| Compound | Space group | System | Theory | Remark | Result |
|---|---|---|---|---|---|
| PtRuFe | I4mm | - | LDA | not the ground state | N(E) within ~0.4 eV of E_F 1.136 states/eV per atom; spin polarisation near the Fermi level 4.42 %; highest spin moment of any atom 1.666 Bohr magnetons |
| ordered Ru2Si0.5Ge0.5 | Pmc21 | superlattice period 1 + 1 | HSE06 | - | N(E) within ~0.4 eV of E_F 0.548 states/eV per atom |
| InAgSeTe | R3m | - | HSE06 | - | N(E) within ~0.4 eV of E_F 0.174 states/eV per atom |
| ordered Hf0.5Zr0.5RhPdAg | Pmmm | superlattice period 1 + 1 | SOGGA | - | N(E) within ~0.4 eV of E_F 0.306 states/eV per atom |